Simulation summary

According to r2SCAN meta-GGA, rhombohedral Y-Mg-Rh compound Y3MgRh4 (R-3m) has an average volume per atom of 18.7 Å^3/atom.
According to r2SCAN+rVV10, triclinic C6H10Cl2N2 (P-1) has a chlorine 3p occupation number per atom of 5.7 and a barycentre of the filled part of the Cl 3p band referenced to the valence band edge E_v of -0.47 eV.
According to r2SCAN meta-GGA, tetragonal Co-Mn-Ga compound Co2MnGa (P4/mmm) has an average interband contribution to Im(ε) in the 800–2500 nm range of 28.
According to r2SCAN meta-GGA, monoclinic Yb2P2O7 (C2/m) has a shortest P–O bond length of 1.52 Å and a shortest Yb–O bond length of 2.34 Å.
At the r2SCAN+U shifted to the HSE06 gap level, hexagonal yttrium vanadium oxide YVO3 (P6_3cm) shows a refractive index in the long-wavelength limit of 2.10, an ε_∞ of 4.41, a n at 589 nm of 2.23, a long-wavelength refractive-index anisotropy of 0.060, an optical birefringence at 589 nm of 0.175 and a threshold energy for direct absorption of 1 per micrometer of 2.35 eV.
According to r2SCAN meta-GGA, Ni3Cu (P-6m2) has a CIELAB lightness L* of 87, a colour parameter a* of 1, a b* value of 3 and a C* (CIELAB color) of 3.
According to r2SCAN meta-GGA, tetragonal La-Rh-Zn-In compound La2Rh5Zn2In (P4/mbm) has an absolute value of the nuclear quadrupole coupling constant of zinc of 18.7 MHz, a highest pure quadrupole resonance frequency of zinc of 5.40 MHz, a V_zz(In) of -1.12 ×10²¹ V/m², an asymmetry parameter η of the In EFG tensor of 0.00, an absolute value of the nuclear quadrupole coupling constant of indium of 20.9 MHz and a highest pure quadrupole resonance frequency of indium of 3.48 MHz.
At the r2SCAN+rVV10 level, Ba2NiUS5 (Cmc21) shows a normalized first moment of the occupied U 5f projected density of states about E_F of -1.33 eV, a sulfur 3p occupation number per atom of 4.9 and a normalized first moment of the occupied S 3p projected density of states about E_F of -3.08 eV.
According to r2SCAN+rVV10, C7H9CuMo3N5O10 (P21/m) has a Bader volume averaged over Cu sites of 9.3 Å3, a Bader volume averaged over Mo sites of 9.1 Å3, a Bader volume averaged over C sites of 9.5 Å3, a Bader volume averaged over O sites of 15.2 Å3, a Bader volume averaged over N sites of 12.3 Å3 and a Bader volume averaged over H sites of 5.8 Å3.
According to r2SCAN meta-GGA, tetragonal Fe-Pt-Sn compound FePt9Sn2 (P4/mmm) has a total magnetic moment per atom of 0.00 μ_B/atom.
According to r2SCAN meta-GGA, monoclinic Co2Ca2Ge2N (C2/m) has an elastic tensor component C11 of 177 GPa, an elastic tensor component C12 of 40.3 GPa, an elastic tensor component C13 of 37.6 GPa, an elastic tensor component C22 of 141 GPa, an elastic tensor component C23 of 68.5 GPa and an elastic tensor component C33 of 135 GPa.
According to r2SCAN meta-GGA, monoclinic potassium sodium fluoride KNa4F5 (C2/m) has a splitting of the top two valence bands of 0.00 eV.
At the r2SCAN+rVV10 level, orthorhombic rubidium copper aluminum phosphide Rb2CuAlP2 (Ibam) shows a shortest Al–P bond length of 2.42 Å, a shortest Cu–P bond length of 2.50 Å and a shortest Rb–P bond length of 3.23 Å.
At the r2SCAN+rVV10 level, orthorhombic barium gallium telluride BaGa2Te4 (Cccm) shows a m*_h,b of 0.68 m_0, a hole effective mass along the a axis of 0.75 m_0 and a hole mass parallel to the c-axis of 0.95 m_0.
According to r2SCAN+U, trigonal potassium nickel neptunium oxide K3NiNp2O9 (P-3m1) has a total magnetic moment per atom of 0.00 μ_B/atom.
At the r2SCAN meta-GGA level, tetragonal yttrium iron arsenide YFe2As2 (I4/mmm) shows a largest spin magnetic moment in an atom-centered sphere of 2.87 μB.